Calculated properties

M11 run on Al₄AsGa₃P₆ in R3m finished: theoretical widest gap near the Fermi level = 6.153 eV, theoretical gap between filled and empty levels = 6.153 eV
HSE run on CrF₆Na in Fm-3m, (001) face, 8.1 Å thick film finished: ionization potential = 10.2 eV
r2SCAN+D3(BJ) run on CLa₆N₂O₃ in C2/m, neutral missing lanthanum atom (next to 3 N and 3 O), 36-site supercell, all Δμ = 0 relative to the elemental phases finished: defect formation energy = 3.1 eV
r2SCAN+D3(BJ)-ATM run on IrY₈Zn₂ in P-1, neutral missing zinc atom, 33-site supercell, all Δμ = 0 relative to the elemental phases (remark: doubtful: it includes the strain energy of another functional's geometry) finished: defect formation energy = 1.6 eV
vdW-DF3-opt1 run on Y2RhSn in P21/m (remark: doubtful: it includes the strain energy of another functional's geometry) finished: energy of formation = -0.8 eV per atom
BEEF-vdW run on PtSSe in C2/m, sheet, 1L nanosheet finished: ionization potential = 6.2 eV
r²SCAN run on L12 FePd3 in Pm-3m, Ni substituting for Fe, 1 in 8 (remark: doubtful: it includes the strain energy of another functional's geometry) finished: substitution energy = 0.7 eV
GGA-PBEsol run on Hf3NbMn8 in R3m, neutral Mn vacancy (site 3 of 4), 36-atom cell, from the pure elements finished: defect formation energy = 2.8 eV